When the dissociation of adsorbed Al(CH3)2Cl into adsorbed Al(CH3)2 and Cl on CH3-precovered Al/Ir-terminated IrAl(110) (7.8 CH3/nm²) (supercell area of 1.02 nm²) is calculated with r2SCAN+rVV10//rev-vdW-DF2 (remark: the same calculation in rev-vdW-DF2 missed its lab check on clean surfaces' barriers; the surface itself rearranges; the layer rearranges into a higher form than its reference, and a lower one may exist; it binds differently on the clean surface; the clean surface's value is doubtful), the energy of the transition state less that on the clean surface, both relative to the gas is 3.37 eV.